Computed values

Calculations on amorphous Ge12Te70Se18 with r²SCAN with HSE06's shift (remark: a learned potential made the glass) yield a refractive index at 1550 nm of 4.302.

Calculations on melt-quenched amorphous SiO2-MgO (molar ratio 58:42) with r²SCAN+rVV10 (remark: a learned potential made the glass; this method failed its lab check; its conductivities tend to be low) yield an Allen-Feldman thermal conductivity at 100 K of 0.503 W m-1 K-1, an Allen-Feldman thermal conductivity at 150 K of 0.728 W m-1 K-1, an Allen-Feldman thermal conductivity at 200 K of 0.881 W m-1 K-1, an Allen-Feldman thermal conductivity at 250 K of 0.988 W m-1 K-1, an Allen-Feldman thermal conductivity at 400 K of 1.16 W m-1 K-1 and an Allen-Feldman thermal conductivity at 500 K of 1.22 W m-1 K-1.

With r2SCAN meta-GGA, we obtain for melt-quenched amorphous C29N7Si64 (ρ = 2.428 g/cm³) (remark: a learned potential made the glass) a low-frequency dielectric constant of 16.000.

With r2SCAN meta-GGA, we obtain for melt-quenched amorphous Se70Ge19Ga11 (remark: a learned potential made the glass) a low-frequency dielectric constant of 9.498.

Calculations on melt-quenched amorphous Hf0.51Al0.49O0.99N0.51 with r²SCAN+rVV10 (remark: a learned potential made the glass) yield an ε_∞ of 4.51 and an ε_s of 17.6.

Calculations on melt-quenched amorphous HfO2-Al2O3-ZrO2-TiO2 (molar ratio 64.8:9.9:19.8:5.5) with r²SCAN+rVV10 (remark: a learned potential made the glass; this method failed its lab check; its conductivities tend to be low) yield an Allen-Feldman thermal conductivity at 100 K of 0.400 W m-1 K-1, an Allen-Feldman thermal conductivity at 150 K of 0.573 W m-1 K-1, an Allen-Feldman thermal conductivity at 200 K of 0.707 W m-1 K-1, an Allen-Feldman thermal conductivity at 250 K of 0.807 W m-1 K-1, an Allen-Feldman thermal conductivity at 400 K of 0.972 W m-1 K-1 and an Allen-Feldman thermal conductivity at 500 K of 1.02 W m-1 K-1.

With r²SCAN+rVV10, we obtain for amorphous As30Ge26Te44 (remark: a learned potential made the glass) a density of 5.20 g/cc.

With r²SCAN+rVV10, we obtain for melt-quenched amorphous Ge40Te37Se23 (remark: a learned potential made the glass) an ε_∞ of 14.1 and an ε_s of 27.3.